{"compound": "platinum palladium telluride PtPdTe4", "system": "thin film exposing the (110) face, thickness ≈ 12 Å, indices referred to the ordered cell, Se substituted for the outermost Te", "method": "r2SCAN", "calculated energy gap [eV]": 0.0}
{"compound": "lanthanum indium oxide La4In2O", "space_group": "I4/mmm", "system": "(1 0 0) surface plane, film 9.8 angstroms in thickness", "method": "HSE03", "calculated energy gap [eV]": 0.0}
{"compound": "Mo2STe3", "space_group": "Pmn21", "method": "GW (G0W0@HSE06)", "calculated energy gap [eV]": 1.0}
{"compound": "intermetallic La3IrPt(1 1 0) slab", "space_group": "C2/m", "system": "film 8.2 angstroms in thickness", "method": "HSE06", "calculated energy gap [eV]": 0.0}
{"compound": "Co2FeSi", "space_group": "Pm-3m", "method": "r2SCAN", "calculated energy gap [eV]": 0.0}
{"compound": "titanium silver sulfide Ti3AgS6", "space_group": "R-3", "method": "HSE06", "calculated energy gap [eV]": 0.0}
{"compound": "intermetallic SrRh2Zn", "system": "thin film exposing the (11-20) face, thickness ≈ 11 Å, indices referred to the ordered cell, Ir substituted for the outermost Rh", "method": "HISS", "calculated energy gap [eV]": 0.0}
{"compound": "tetragonal PbTiO3", "space_group": "P4mm", "method": "mBJ", "calculated energy gap [eV]": 2.6}